Simulation summary

| Formula | Theory | Mean Bader basin volume (K) [Å³] | Mean Bader basin volume (Na) [Å³] | Mean Bader basin volume (Fe) [Å³] | Mean Bader basin volume (F) [Å³] |
|---|---|---|---|---|---|
| elpasolite K2NaFeF6 | r2SCAN+U | 19.0 | 7.3 | 7.0 | 15.0 |